DFT results

The etch step (*N)2(*NH)Si(SH) + HCl(g) → (*N)2(*NH)SiCl + H2S(g) (HCl replacing SH) on β-phase Si3N4 (0001) surface functionalized with NH2 at 6.0 groups/nm² and NH at 6.0 groups/nm² (A_cell = 1.50 nm²) was studied in r²SCAN+rVV10, where its outward dipole difference per cell, μ_final − μ_initial, between the surfaces after and before the step, with any gaseous product desorbed equals 0.03 e Å. Within r²SCAN on HSE06 geometries, Ni on the Si site (Ni_Si) in zinc-blende SiGe (space group F-43m) (an ordered alloy, charge -1, spin 1/2, about Cs symmetry, nucleus: Ni with 4 Ge at 2.29 to 2.35 Å, part of the defect and with the most spin) (remark: not the lowest state that a search found; not HSE06's ground state) is found to have a spin-up minus spin-down electron count in the atom's Voronoi cell of 0.577 electrons. A Ga atom (bonded to 5 O; 3.52 Å from the defect) at interstitial H (charge -1; as H on metal; nearest metals Zn at 1.7 Å, Ga at 1.7 Å, Ga at 2.6 Å, Ga at 2.6 Å and Ga at 3.3 Å) in amorphous Ga-Zn mixed oxide with a molar Ga-to-Zn ratio of 5:1 was studied in LAK on r²SCAN geometries (remark: such values missed their lab check; a learned potential made the glass; usually not the lowest form at this charge; the sign means little, as η is near 1), where its C_Q (e²qQ/h) of ⁷¹Ga equals 5.5 MHz. Within r²SCAN+rVV10//rev-vdW-DF2, the reaction Ni(CH2CHCH2)(Cp)* → Ni(CH2CHCH)(Cp)* + H* on Si-terminated NiSi2(111) precovered with 15.6 Ni per nm² (slab cell with a surface area of 1.15 nm²) (remark: the same calculation in rev-vdW-DF2 missed its lab check on clean surfaces' barriers; it binds differently on the clean surface) is found to have an ETS(covered) − ETS(clean), both relative to the gas phase of -1.18 eV. Within RPBE, diffusion of ruthenium along the Σ3 (112)[1-10] symmetrical tilt grain boundary in face-centered cubic rhodium (remark: the same calculation in r2SCAN missed its lab check; not relaxed in its magnetic state) is found to have a segregation energy from the Rh lattice interior, most stable bulk site as reference (negative = stable segregation) of -0.02 eV. SiH3SiHSiH3 adsorbed on the Si-terminated TaSi2(10-12) surface pre-covered by 15.7 F nm⁻² (slab cell with a surface area of 1.53 nm²) was studied in RPBE//rev-vdW-DF2 (remark: the same calculation in rev-vdW-DF2 missed its lab check on clean surfaces; the surface itself rearranges; the layer rearranges into a lower form than its reference; the search may have missed a lower arrangement of the layer; may include a further rebuilding of the surface), where its ΔE_form (ref. SiH4(g) and H2(g)) equals 0.86 eV. Within r²SCAN-D4//ωB97X-D3(BJ), the gas-phase ion-pair formation e⁻ + Co(CO)2(NO)(NMe3) → Co(CO)2(NMe3)⁺ + NO⁻ + e⁻ (remark: not checked against measurements) is found to have a thermodynamic threshold energy at 0 K of 8.47 eV. Within DFT (r2SCAN), a pair made of P on the Si site and a H interstitial defect (P_Si–H_i) in 3C-silicon carbide (3C polytype, charge 0, C3v symmetry, local vibrational mode: the 2nd highest of 4 found about its light atoms) (remark: the defect has a further local mode, which wasn't calculated) is found to have a harm. freq. of 1387 1/cm and a harmonic wavenumber with deuterium substituted for the hydrogen atom of the defect of 1041 1/cm. The reaction H2O → OH* + H* (dissociative adsorption) on bare monoclinic WO3(001) (1.08 nm² cell) was studied in RPBE//r²SCAN+rVV10 (remark: r2SCAN+rVV10 missed its lab check on barriers), where its activation energy from the adsorbed state equals 1.27 eV, its transition state energy with respect to the isolated reactants equals 0.89 eV, its barrier for the reverse reaction equals -0.06 eV and its max(Ej − Ei) over all states i and later states j of the reaction path equals 1.33 eV. the aqueous cleavage of the Hf-O bond of Hf(OH)3-OZr(OH)3 (a cluster model of doped or mixed HfO2) by HF (3 further explicit waters, etchant at 1 mol/L, a path on which the metal first binds the new group) was studied in ωB97M-V/SMD//B3LYP-D4 (remark: this method missed its lab check; the metal has fewer neighbors than in many solids, so may react far more easily than its film; the metal may hold too few waters; ωB97M-V's barriers on metals are below measured ones; forms with a further bridge, which can be much lower, were left out), where its gas-phase electronic contribution to ΔG‡ at 25 °C equals 82.2 kJ mol⁻¹, its implicit solvation term in ΔG‡ (25 °C) equals -28.4 kJ mol⁻¹, its zero-point energy contribution to the Gibbs free energy of activation at 25 °C equals -2.6 kJ mol⁻¹, its ΔH‡_thermal (25 °C, excl. ZPE) equals -2.8 kJ mol⁻¹ and its entropic contribution (−TΔS‡) to the Gibbs free energy of activation at 25 °C equals 4.5 kJ mol⁻¹. Within transition-state theory with Eckart tunneling on PBE0-D3(BJ)//ωB97X-D3(BJ), the gas-phase ligand exchange WH(O)2Cl + AlH3 → WH2(O)2 + AlH2Cl (remark: not checked against measurements; in ωB97M-V at 300 °C it's limited by collisions, so only an upper bound; overstated, as the saddle lies below the reactants; the pair may be trapped as a complex) is found to have a log10 rate constant (cm3 molecule-1 s-1, 100 °C, high-P limit) of -9.4, a log10 rate constant (cm3 molecule-1 s-1, 200 °C, high-P limit) of -9.3, a log10 rate constant (cm3 molecule-1 s-1, 300 °C, high-P limit) of -9.3 and a log10 rate constant (cm3 molecule-1 s-1, 400 °C, high-P limit) of -9.3. A C atom (bonded to 3 H and C; one of 2 alike) of intact adsorbed AlMe2(OiPr) on clean Ge(100)-p(2×2) with buckled dimers (θ = 0.78 nm⁻²) was studied in r²SCAN+rVV10, where its internuclear distance of the carbon-hydrogen bond equals 1.09 Å, its C–C bond length equals 1.51 Å and its z − z(top heavy atom of the adsorbate-free surface) equals 2.0 Å. anatase TiO2 (I41/amd) with Zr on 6.25% of the Ti sites (1.8×10²¹ cm⁻³) (periodic array of neutral dopants, at the undoped r2SCAN lattice, no spin-orbit coupling) was studied in TASK on r²SCAN geometries (remark: not checked against measurements), where its scattering potential of the dopant for conduction electrons (product of cell volume and r.m.s. matrix element, wave vector change 0.66 Å⁻¹, 0.12 eV from the band edge) equals 36 eV Å³. Within r²SCAN ΔSCF, Be on Ga's site next to Sn on Ga's site in wurtzite GaN (space group P63mc) (charge 0, atom: Be with 4 N at 1.79 to 1.86 Å, part of the defect) (remark: such values missed their lab check, which had only other elements; functionals differ on Be's initial-state shifts) is found to have an initial-state contribution to the Be 1s core-level shift relative to substitutional Be on the Ga site in charge state -1 of 0.43 eV and a final-state screening term in ΔEB(Be 1s) relative to Be_Ga(q = -1) of 0.02 eV. An O atom (bonded to 1 Al at 1.95 Å and 3 Hf at 2.15 to 2.25 Å; 4.5 Å from the defect's centre; 1.2 Å into the amorphous HfO2 from the interface) at interstitial H (charge -1; 3.5 Å into the amorphous HfO2 from the interface) in a stack of non-crystalline HfO2 layer over a non-crystalline Al2O3 underlayer was studied in r²SCAN ΔSCF on HSE06 geometries (remark: atoms' shifts narrowly missed their lab check; one small model of the interface; includes a wider rearrangement of the stack), where its oxygen 1s binding energy minus its average over the interior of the amorphous HfO2 lacking the defect equals 0.37 eV. The band of the bend of SiH bonded to three Si (8 modes per cell) beside the reacting site before the step BCl3(g) → BCl2* + Cl* (at two bonded surface atoms (bare Si and bare Si)) on otherwise hydrogen-terminated Si(110) surface (1.3 nm² per periodic cell) was studied in r²SCAN+rVV10, where its lowest harmonic normal-mode frequency within the band equals 602 1/cm and its harmonic vibrational frequency of the band's highest mode equals 652 1/cm. A pair made of La on the Hf site and Zr on the Hf site (La_Hf–Zr_Hf) in monoclinic hafnium oxide (space group P21/c) (charge +1, spin 1, about C1 symmetry, nucleus: O with 2 Hf at 2.05 to 2.11 Å, 1 O at 2.10 Å and 1 La at 2.34 Å, 3.36 Å from the atom with the most spin) was studied in hybrid DFT (HSE06), where its ¹⁷O HFC principal value Aii (lowest in magnitude) equals 11.9 MHz, its intermediate-magnitude principal value of the ¹⁷O hyperfine tensor equals 12.7 MHz, its oxygen-17 hyperfine interaction tensor eigenvalue farthest from zero equals -110 MHz and its core contribution to the ¹⁷O Fermi contact term equals 35.0 MHz. Within ωB97M-V//ωB97X-D3(BJ), gaseous MoH2(cyclo[C(CHCH3)CHCHCHCH])(EtCp) is found to have a ground-state multiplicity of 2. Within RPBE//rev-vdW-DF2, Al(CH3)3 adsorbed on the Al-terminated Al3Ti(110) surface precovered with 17.1 Al atoms/nm² (slab cell with a surface area of 1.4 nm²) (remark: the same calculation in rev-vdW-DF2 missed its lab check on clean surfaces; an adsorbed state may be short-lived) is found to have an E_ads − E_ads(clean surface), positive if weaker of 0.16 eV. Within r²SCAN+rVV10, a single Ta adatom on α-cristobalite SiO2(101) with 2.4 OSiMe3 and 2.4 OH per nm² (unreacted with the surface) (remark: this method missed its lab check; an atom lies within the surface; rests on an intact structure that is metastable against reacting with the surface) is found to have an atomic binding energy to the surface, referenced to the atom in vacuum (positive if bound) of 0.84 eV. Within RPBE//r²SCAN+rVV10, the etch step (*N)(*O)2SiF + HF(g) → (*N)(*O)SiF2 + *OH (HF breaking the Si-O back bond) on amorphous Si2N2O surface bearing 1.7 NH2 groups, 3.4 OH groups and 3.4 NH groups per square nanometer (Si site, starting neighbours F 1.59 Å, O 1.62 Å, O 1.62 Å, N 1.70 Å, the 1.62 Å bond breaks, 1.18 nm² surface cell) (remark: not checked against measurements; one patch of a glass that a learned potential made; one site of one small amorphous model; the surface is metastable, as it has a lower form) is found to have a ΔE_ads prior to reaction (< 0 when bound) of -0.48 eV and a reaction energy from separated reactants to product at the most favorable site found of -0.04 eV. Within LC-ωPBE-D3(BJ)/SMD//B3LYP-D4, the solution-phase oxidation by HO2⁻ of the Si–Si linkage in SiH2(SiH3)–SiH3 (a cluster mimicking silicon, with water as solvent) (1 additional explicit water molecule(s), etchant 1 mol/L, stepwise oxidation) (remark: this method missed its lab check; with so few waters the separated reactants lie too high, so the etchant seems too reactive) is found to have a free energy of the pre-reaction complex with respect to the isolated reactants at 25 °C of 29.8 kJ mol⁻¹, a first transition-state free energy referenced to the reactants at infinite separation (silicon–oxygen bond formation, 25 °C) of 33.2 kJ mol⁻¹, a free energy of the intermediate before bond cleavage with respect to the isolated reactants at 25 °C of 16.9 kJ mol⁻¹, a G_rel of TS2 (Si–O formation, Si–Si and O–O scission, 25 °C, zero at isolated reactants) of 60.7 kJ mol⁻¹ and a G(product complex) − G(separated reactants) at 25 °C of -486.4 kJ mol⁻¹. the surface reaction cyclo[CCCHCHCHCH]* -> cyclo[CCCCHCHCH]* + H* on the (131) face of C54 TiSi2, Si/Ti-terminated, in the a < b < c setting was studied in RPBE//rev-vdW-DF2, where its reaction barrier measured from the adsorbed reactant equals 1.44 eV. Within LC-ωPBE-D3(BJ)/SMD//B3LYP-D4, the aqueous cleavage of the Ge-Ge bond of Ge(GeH3)(OH)2-GeH3 (a cluster model of germanium) by HF2⁻ (4 further explicit waters, etchant at 1 mol/L, an alternative to the lowest path found, direct path with no adduct) (remark: this method missed its lab check; ωB97M-V's barriers for Ge and SiGe are far above those from measured etch rates) is found to have a Gibbs free energy barrier at 25 °C (largest rise from the reactants or any preceding minimum) of 130.5 kJ mol⁻¹.